β-Ga2O3:V (C2/m) with [V] = 3.2×10²¹ cm⁻³ (8.33% of the Ga sites), uncharged dopants in a regular array, each next to 6 oxygen atoms, r2SCAN lattice as before doping, SOC ignored by LAK on r²SCAN geometries (remark: not checked against measurements) -> share of the conduction band edge on V 5.7 %, spin splitting of the conduction band edge (minority minus majority) 0.034 eV